Simulation summary

We ran rev-vdW-DF2 on atomic N adsorbed on Mo(110) precovered with 12.5 NH per nm² (1.12 nm² cell) and found that its shortest N-Mo distance (adsorbate N, surface Mo) is 1.97 angstrom.

We ran rev-vdW-DF2 on surface-bound HN(CH₃)₂ on silicon-terminated Mo₃Si(110) and found that its shortest N-Mo distance (adsorbate N, surface Mo) is 2.37 angstrom and its C–N bond length in the adsorbate is 1.48 angstrom.

When pyridine adsorbed on bare β-Mo2N(001) (molecularly adsorbed at 0.69 per nm²) is calculated with vdW-DF2 (remark: the surface is metastable, as it has a lower form), the shortest adsorbate–surface N–Mo distance is 2.18 angstrom.